Crystal  Space group  System  Method  Result
(11$\bar{2}$0) rhombohedral Au$_{4}$InMgSc$_{2}$ surface  R$\bar{3}$m, rhombohedral  film 11.7 angstroms in thickness  r²SCAN  vacuum work function 4.02 eV
orthorhombic Al$_{4}$Ca$_{2}$GePd$_{2}$Si  Amm2, orthorhombic  -  PET-MAD-S 1.6 (machine-learned potential)  VRH shear modulus G 43.45 GPa; E$_{VRH}$ 110.9 GPa; max. Γ phonon freq. (computed cell) 361.2 cm^-1; formation energy referenced to the I4mm phases of CaPdAl$_{2}$Ge and CaPdAl$_{2}$Si -0.079 meV per atom; Poisson's ratio (Hill) 0.276; longitudinal sound speed in the polycrystalline material 5.636 km s⁻¹